Calculated properties

Fm-3m Ag(110) on R-3m BaSiF6(11-20)
functional: r2SCAN+rVV10
minimum interfacial distance: 2.65 angstrom
interfacial dipole shift: 0.333 eV

Fm-3m K2PtCl6(110) on Fd-3m Si(100), fit 4
functional: r2SCAN+rVV10
minimum interfacial distance: 2.08 angstrom
interfacial dipole shift: 0.711 eV

film of Cu(001) on orthorhombic perovskite-type YAlO$_{3}$(100)
functional: r2SCAN+rVV10
remark: this method failed a lab check: a work of adhesion's change between two substrates
reversible work per unit area to separate the interface into two free surfaces: 1.26 J m⁻²
W$_{adh}$ (upper limit 2 × metal surface energy): 1.26 J m⁻²
Young–Dupré contact angle: 112 deg

film of PdSb$_{2}$(100) on LaOF(001)
functional: r2SCAN+rVV10
minimum interfacial distance: 2.46 angstrom
interfacial dipole shift: -0.199 eV

P6/mmm Li3N(11-20) on P21/c TaON(111)
functional: r2SCAN+rVV10 with HSE06 band edges
valence band offset ΔE$_{v}$ (positive if lower in the substrate): 1.32 eV
conduction band offset ΔE$_{c}$ (positive if lower in the substrate): 0.248 eV

film of Ge$_{2}$Sb$_{2}$Te$_{5}$(0001) on GaP(110)
functional: r2SCAN+rVV10
work per unit area to separate the interface into two free surfaces: 0.319 J m⁻²
minimum interfacial distance: 3.03 angstrom
interfacial dipole shift: -0.402 eV

film of Ni$_{3}$P(110) on CsH(100)
functional: r2SCAN+rVV10
remark: this method failed a lab check: work of separation
work per unit area to separate the interface into two free surfaces: 0.988 J m⁻²

TaPd (P4/nmm)
functional: r2SCAN meta-GGA
bulk modulus K: 221 GPa

Si$_{0.5}$Zr$_{0.5}$O$_{1.45}$N$_{0.36}$/4H-SiC
functional: r2SCAN with hybrid band edges
remark: a learned potential made the glass
VBO (barrier for holes): 1.39 eV

K(110) on HfO2(−111) (baddeleyite structure)
functional: r2SCAN+rVV10 with HSE06 band edges
E$_{c}$ − E$_{F}$ at the interface: 0.675 eV

P4/mmm K2PdCl4(100) on Fd-3m Ge(111)
functional: r2SCAN+rVV10 with HSE06 band edges
valence band offset ΔE$_{v}$ (positive if lower in the substrate): -2.09 eV
conduction band offset ΔE$_{c}$ (positive if lower in the substrate): 0.287 eV

film of BaH$_{2}$(100) on Ga$_{2}$Te$_{5}$(101), lattice match 3
functional: r2SCAN+rVV10
work per unit area to separate the interface into two free surfaces: 0.847 J m⁻²
minimum interfacial distance: 1.59 angstrom
interfacial dipole shift: -0.797 eV

monolayer HfS$_{2}$ stacked on monolayer PtTeS
functional: r2SCAN+rVV10 with HSE06 band edges
conduction band offset ΔE$_{c}$ (positive if lower in the bottom layer): 0.386 eV

bilayer CuTe2Br
functional: r2SCAN+rVV10
remark: this method failed a lab check: normal stiffness
normal stiffness: 57.7 GPa/nm

film of PtSe$_{2}$(0001) on Nb$_{2}$O$_{5}$(001)
functional: r2SCAN+rVV10
remark: this method failed a lab check: work of separation
work per unit area to separate the interface into two free surfaces: 0.259 J m⁻²

film of PbS(100) on Li$_{3}$P(0001), lattice match 4
functional: r2SCAN+rVV10
work per unit area to separate the interface into two free surfaces: 0.592 J m⁻²
minimum interfacial distance: 2.37 angstrom
interfacial dipole shift: 1.17 eV

R-3m RbHoO2(0001) on P63/mmc InSe(0001)
functional: r2SCAN+rVV10
work per unit area to separate the interface into two free surfaces: 0.294 J m⁻²
minimum interfacial distance: 3.64 angstrom
interfacial dipole shift: -2.64 eV

CaPdF$_{6}$(01$\bar{1}$2) grown on SiGe(110)
functional: r2SCAN+rVV10 with HSE06 band edges
valence band offset ΔE$_{v}$ (positive if lower in the substrate): -3.54 eV
conduction band offset ΔE$_{c}$ (positive if lower in the substrate): -0.115 eV

film of Ru(0001) on antifluorite-type Li$_{2}$O(110)
functional: r2SCAN+rVV10 with HSE06 band edges
E$_{c}$ − E$_{F}$ at the interface: 3.50 eV

film of CaI$_{2}$(0001) on SnO$_{2}$(110)
functional: r2SCAN+rVV10
work per unit area to separate the interface into two free surfaces: 0.251 J m⁻²
minimum interfacial distance: 3.08 angstrom
interfacial dipole shift: -0.457 eV

ZrO$_{2}$ with a W$_{3}$Ca overlayer
functional: r2SCAN meta-GGA
remark: a learned potential made the glass
vacuum work function of the separated metal slab: 2.87 eV
unrelaxed work of adhesion: 2.81 J m⁻²

Cd(0001) contact to 1L GeS
functional: r2SCAN+rVV10
rigid work of separation: 0.497 J m⁻²
out-of-plane spacing between the 2D layer and the electrode: 3.09 angstrom
contact work function: 3.89 eV
vacuum level with the sheet relative to that without it: 0.111 eV

bilayer CrSBr
functional: r2SCAN+rVV10
remark: this method failed a lab check: normal stiffness
normal stiffness: 31.4 GPa/nm

F-43m ScPtSb(110) on P-43m Cu3NbS4(110)
functional: r2SCAN+rVV10 with HSE06 band edges
valence band offset ΔE$_{v}$ (positive if lower in the substrate): 1.61 eV
conduction band offset ΔE$_{c}$ (positive if lower in the substrate): -0.191 eV